## amorphous-phase InGaZnO4, O atom (bonded to 2 Ga and 2 Zn; 2.44 Å from the defect) at interstitial H (charge +1; as a hydroxyl; nearest metals Zn at 2.3 Å, Zn at 2.3 Å, Zn at 2.5 Å, In at 2.6 Å and Ga at 2.9 Å)
LAK on r²SCAN geometries results
remark: such values missed their lab check; a learned potential made the glass
quadrupole coupling C_Q of ¹⁷O: 4.00 MHz